Simulation summary

cubic P4Sn3 in P-43m by mBJ → theoretical band gap 1.34 eV
cubic CoH6Rb3 in Fm-3m, biaxially strained by +2.4% in the (111) plane by HSE06 → theoretical band gap 4.39 eV